Simulation summary

the aqueous cleavage of the Si-O bond of Si(CH3)(OCH3)(CH2OC(O)(C(CH3)(=CH2)))-OCH3 by acid hydrolysis with H3O⁺, 3 further explicit waters, etchant at 1 mol/L, associative path
functional: r²SCAN-D4/SMD//B3LYP-D4
remark: this method missed its lab check; the change with temperature is unreliable; probably too high, as the hydronium must stay beside the bond
log10 of the Eyring rate per bond in s⁻¹ (80 °C, 1 mol/L of etchant): 1.8
log10 of the Eyring rate per bond in s⁻¹ (160 °C, 1 mol/L of etchant): 2.0

indium zinc oxide (amorphous, 1 In per 1 Zn), Zn atom (neighbours O at 1.97, 1.99, 2.04 and 2.11 Å; nearest metal In at 3.13 Å; 3.66 Å from the defect) at an O vacancy (charge +2; the missing O was bonded to 3 In; nearest metals In at 1.9 Å, In at 2.1 Å, In at 2.6 Å, Zn at 2.9 Å and Zn at 3.3 Å)
functional: r²SCAN ΔSCF
remark: not checked against measurements; a learned potential made the glass; without the cell's charged background, about 0.2 eV higher per unit of positive charge
core-level Zn 2p binding-energy shift (relative to its element's mean in the defect-free film): 0.61 eV

gaseous Ru(CO)5⁺, doublet, cation of: pentacarbonylruthenium
functional: ωB97X-D3(BJ)
Hirshfeld charge on the Ru atom: 0.34 e
least positive Hirshfeld charge on one carbonyl ligand: 0.11 e
most positive Hirshfeld charge on one carbonyl ligand: 0.14 e
Hirshfeld spin population on the Ru atom: 0.65
lowest Hirshfeld spin population on one carbonyl ligand: 0.06
highest Hirshfeld spin population on one carbonyl ligand: 0.07

Ga-doped wurtzite Al₀.₇₅Sc₀.₂₅N with Ga on 25% of cation sites, fully relaxed, one Al₂₄Sc₁₂Ga₁₂N₄₈ SQS, lowest unconstrained polarization switching pathway found for 48 f.u.
functional: PBEsol
remark: not checked against measurements
switching barrier: 78.8 meV per formula unit

a-InGaZnO₄ cooled at a rate of 270 × 10¹² K/s, Ga atom (bonded to 5 O; 3.73 Å from the defect) at an O vacancy (charge 0; the missing O was bonded to 1 Ga and 2 Zn; nearest metals Ga at 1.5 Å, Zn at 1.7 Å, Zn at 1.9 Å, Ga at 2.7 Å and Ga at 2.7 Å)
functional: r2SCAN
remark: such values missed their lab check; a learned potential made the glass; includes a lasting rearrangement of the glass
quadrupole coupling C_Q of ⁷¹Ga: 20.3 MHz
field-gradient asymmetry η: 0.27

the gas-phase reaction Rh(cod)Cp → Rh(cod) + Cp, cod: 1,5-cyclooctadiene
functional: ωB97M-V//PBE0-D3(BJ)
remark: not checked against measurements; unsure, as CCSD(T) disagrees
reaction enthalpy at 298 K: 388.5 kJ/mol

fluorine-on-oxygen substitutional defect in amorphous indium-gallium-zinc oxide (In:Ga:Zn molar ratio of 3:2:1), O site, d(O–Ga) = 1.85, 1.97 Å and d(O–In) = 2.25, 2.63 Å in the pristine structure
functional: HISS
remark: a learned potential made the glass; not checked against measurements; one site in one model
transition level below conduction band (+1/-1): -0.38 eV

gaseous Ir(C2H4)2Cp
functional: ωB97X-D3(BJ)
dipole moment: 1.51 D

a-Al₂O₃/a-SiO₂ stack, Al atom (bonded to 4 O at 1.77 to 1.98 Å and 1 Si at 2.58 Å; 1.5 Å from the defect's centre; 0.2 Å into the amorphous Al2O3 from the interface) at an O vacancy (charge 0; 0.5 Å into the amorphous SiO2 from the interface) in a stack
functional: HSE06
remark: one small model of the interface
intrinsic-atomic-orbital (IAO) charge of Al (ground state): 1.04 e

Mg-doped, O-deficient tetragonal HfO₂ (P42/nmc) with Mg on 3.12% of cation sites and compensating vacancies on 1.56% of O sites, epitaxially strained to the (111) plane of the polar phase at -1% biaxial strain, in its own lowest-energy orientation, single Hf₃₁MgO₆₃ SQS
functional: r²SCAN+rVV10
remark: not checked against measurements; the tetragonal cell is distorted, and is tetragonal only on average
shortest edge of the pseudocubic cell: 5.067 Å
middle edge of the pseudocubic cell: 5.069 Å
longest edge of the pseudocubic cell: 5.129 Å

clean Ru(0001), (cyclopentadienyl)tris(dimethylamido)hafnium adsorbed on a full inhibitor layer of benzotriazole (bound by benzotriazole → C6H5N3*; 1.9 per nm²), less one molecule per cell,, 1.57 nm² periodic slab, gas held at 10 Pa
functional: transition-state theory on r²SCAN+rVV10
remark: not checked against measurements; with estimated vibrations
log10 of the equilibrium fractional coverage by the intact molecule, ignoring reactions (250 °C): -2.1

amorphous indium gallium zinc oxide with an atomic ratio of In:Ga:Zn = 3:1:1, In atom (bonded to 5 O; to 6 O without the defect; 3.89 Å from the defect) at an O vacancy (charge +2; the missing O was bonded to 2 In and 1 Ga; nearest metals Ga at 1.9 Å, In at 2.2 Å, In at 2.2 Å, In at 3.4 Å and In at 3.8 Å)
functional: r2SCAN
remark: not checked against measurements; a learned potential made the glass; includes a lasting rearrangement of the glass; without the cell's charged background, about 0.2 eV higher per unit of positive charge; with the core hole its sign may differ
initial-state In 1s binding-energy shift (relative to its element's mean in the defect-free film): 0.35 eV
initial-state In 1s binding-energy shift (relative to the same atom without the defect): 0.19 eV

the reaction Al(CH3CH(CH2)CH3)3I* + TiI3* → Al(CH3CH(CH2)CH3)2I* + Ti(CH3CH(CH2)CH3)I3* on Al-terminated Al3Ti(110)
functional: optB88-vdW//rev-vdW-DF2
remark: this method puts whole depositions too far uphill
reaction energy (each species adsorbed separately): -0.11 eV

CH₂CN* dissociation into CH₂* and CN* on the Co/Si-terminated CoSi(100) surface
functional: harmonic transition-state theory on r²SCAN+rVV10//rev-vdW-DF2
remark: the same calculation in rev-vdW-DF2 missed its lab check on barriers; the slab's lower magnetic state isn't used
log10 of the forward rate constant in s⁻¹ (200 °C): 4.1
log10 of the forward rate constant in s⁻¹ (300 °C): 5.5
log10 of the forward rate constant in s⁻¹ (400 °C): 6.6
log10 of the backward rate constant in s⁻¹ (300 °C, per site at unit coverages): 6.8

freestanding ZrO₂ membrane with (001) faces and 6 cation layers, derived from the polar oIII polymorph (Pca2_1), c as the polar axis, biaxial strain of +3%, OH⁻/H⁺ adsorbed on the positive/negative polar surfaces, 1 each per 28 Å²
functional: r²SCAN+rVV10
remark: not checked against measurements
mean bond length of OH bound to 2 cations (at the polarization's positive face): 2.30 Å
mean Bader charge of OH bound to 2 cations (at the polarization's positive face): -0.72 e

gaseous MoO2(NH2)2, name: diamidodioxomolybdenum
functional: binary-encounter-Bethe (BEB) theory on Hartree-Fock orbitals with an ωB97M-V threshold
remark: not checked against measurements; Hartree-Fock's electronic state may differ from DFT's
total electron-impact ionization cross section at 10 eV: 0.0176 Å²
total electron-impact ionization cross section at 12 eV: 0.246 Å²
total electron-impact ionization cross section at 15 eV: 0.960 Å²
total electron-impact ionization cross section at 20 eV: 3.04 Å²
total electron-impact ionization cross section at 30 eV: 6.55 Å²
total electron-impact ionization cross section at 50 eV: 9.86 Å²

TiN(111), with a full layer of O in the places of the next N, and H on one O in three, trimethoxy(propyl)silane adsorbed, 0.93 nm² cell
functional: transition-state theory on rev-vdW-DF2//r²SCAN+rVV10
remark: not checked against measurements; includes a surface proton's move
Arrhenius activation energy of molecular desorption (250 °C): 1.07 eV
log10 of the rate constant of molecular desorption in s⁻¹ (150 °C): 6.6
log10 of the rate constant of molecular desorption in s⁻¹ (250 °C): 9.0
log10 of the rate constant of molecular desorption in s⁻¹ (350 °C): 10.7
log10 of the rate constant of molecular desorption in s⁻¹ (450 °C): 11.9

MgAg2In in Fm-3m
functional: TASK
remark: not checked against measurements; the lattice has imaginary phonons at 295 K in one or more functionals
product ρλ of resistivity and mean free path (constant mean free path): 12.2 ×10⁻¹⁶ Ω m²

Mo₂N in No. 141, migration of the W interstitial
functional: optB86b-vdW on r²SCAN geometries
remark: not checked against measurements; the host's order may not be its lowest; the perfect host can distort, which makes this less sure; a lower, rearranged form of the interstitial may be missing
energy of the true interstitial above the lowest form, where it takes a host atom's site: 0.29 eV

bare α-Al2O3(0001), ordered monolayer of the alcohol C8H18O (R-OH → RO* + H*, R = octyl, H* on a surface anion), 5.11 molecules per nm², 1 per cell
functional: rev-vdW-DF2
remark: this kind of calculation missed its lab check; such tilts were far too large
tilt of the tails from the surface normal: 20 degrees

bare Cu(111), tricarbonyl(trimethylenemethane)ruthenium adsorbed on a full inhibitor layer of aniline (bound by aniline → C6H6N* + ½ H2; 5.4 per nm²), less one molecule per cell,, 1.48 nm² cell
functional: rev-vdW-DF2//r²SCAN+rVV10
remark: not checked against measurements
molecular adsorption energy (negative if bound): -0.43 eV

reaction MoI* + H* → Mo* + HI* on Si-terminated hexagonal MoSi2(10-11)
functional: rev-vdW-DF2
remark: this method missed its lab check
activation barrier from the separately adsorbed reactants: 2.42 eV

bare monoclinic HfO2(-111), reaction Hf* + SiF4(g) → [1 Si in Hf's place]* + HfF4(g) at a top Hf atom (originally bonded to 6 O), 1.31 nm² cell
functional: rev-vdW-DF2//r²SCAN+rVV10
remark: not checked against measurements
reaction energy of the conversion: 2.17 eV

vitreous Ta₂O₅, one N2 molecule, at the TS, bottleneck of one cell, ring = 5 Ta + 5 O, d(bottleneck center–nearest atom) = 1.31 Å in the unperturbed host, guest–host d_min = 2.41 Å for N···O
functional: r²SCAN+rVV10
remark: a learned potential made the glass; bonds of the glass change
harmonic wavenumber of the guest with the glass held still (highest mode): 2390 cm-1
harmonic wavenumber of the guest with the glass held still (2nd highest mode): 360 cm-1
harmonic wavenumber of the guest with the glass held still (3rd highest mode): 350 cm-1
harmonic wavenumber of the guest with the glass held still (4th highest mode): 310 cm-1
harmonic wavenumber of the guest with the glass held still (5th highest mode): 210 cm-1